Computed values

A (11-20)-oriented surface of VTi3C3N [R3m] (7.5 Å thick film) was studied in PBEsol, where its electron work function equals 3.92 eV. Within PBEsol, the point defect Al_Li in MgLi3 [Pm-3m] (1 out of 24) is found to have a length of lattice vector a of 4.275 Å, a mean distance between the dopant and its 12 nearest neighbours of 2.958 Å and a relative change in mean atomic volume of -1.813 %. The point defect V_Zn^× (site 1 of 7) in HgZn7S7Te [Pm] (supercell of 32 atoms) was studied in HSE06 (remark: doubtful: the moment doesn't fit the electron count, so bands are partly filled on this k-mesh), where its calculated maximum gap around the Fermi energy equals 1.847 eV, its calculated electronic gap between occupied and empty levels equals 0.000 eV, its total spin magnetic moment of the cell equals 0.999 μB and its largest on-site spin moment equals 0.215 μB. Within r²SCAN, Hf substituting for Zr in Zr2MoB6 [P6/mmm] (1 in 12) is found to have a DOS near E_F (about ±0.4 eV) of 0.356 states/eV per atom.